DFT results

compound & symmetry & functional & volume [Å3/atom] \\
\hline
SbTe3 & R-3m, rhombohedral & rev-vdW-DF2 & 33 \\
WReB4 & Pmm2, orthorhombic & r2SCAN meta-GGA & 9 \\